| Crystal | Symmetry | Theory | Lowest zone-center optical phonon frequency (negative if imaginary) [cm^-1] |
|---|---|---|---|
| BiAsO4 | P-4m2 | PET-OMAD-S (machine-learned potential) | -151.7 |
| GeZrO4 | R-3m | PBEsol | 117.0 |